First-principles data

compound  system  theory  remark  ground-state partial charge on Hf from Bader analysis [e]  Q_Bader of Hf (final state, incl. core-hole charge) [e]
F-terminated m-HfO₂(-111) (18.3 F nm⁻²)  surface Hf atom (bonded to 3 O and 4 F, and to N of the adsorbate; 1.8 Å below the adsorbate-free surface's top heavy atom) beside intact adsorbed NMe3, adsorbed at an areal density of 0.76/nm²  r2SCAN on r2SCAN+rVV10 geometries  the surface is metastable, as it has a lower form; a bond of the surface opens  2.71  2.83